DFT results

Task: estimate the PBEsol result for CdSiN$_{2}$ (P3m1, No. 156).
Answer: crystallographic density D$_{x}$ 5.792 g/cm3, mean nearest-neighbour (NN) spacing 1.832 angstrom, unit-cell parameter a 3.118 angstrom, c-axis lattice parameter 5.738 angstrom and average Cd-site bond length (4 nearest neighbors) 2.182 angstrom

Q: What does r²SCAN give for Cu$_{3}$Ni$_{3}$LiGe (Amm2, No. 38)?
A: The crystallographic density D$_{x}$ is 8.210 g/cm3, the mean nearest-neighbour (NN) spacing is 2.482 angstrom, the unit-cell parameter a is 4.090 angstrom, the cell length b is 5.017 angstrom, the c-axis lattice parameter is 8.797 angstrom and the average Ge-site bond length (12 nearest neighbors) is 2.523 angstrom.

Q: What does PBE+D3(BJ) give for ordered GaTe$_{0.5}$Se$_{0.5}$ (P$\bar{6}$m2, No. 187) (+2% uniaxial strain along [11-20])?
A: The energy difference ΔE with respect to the unstrained lattice is 2.248 meV per atom and the applied uniaxial stress (σ > 0 for tension) is 1.353 GPa.

Task: estimate the PBEsol result for Al$_{2}$VBiO$_{6}$ (R3, No. 146).
Answer: atomic volume 10.3 Å³/atom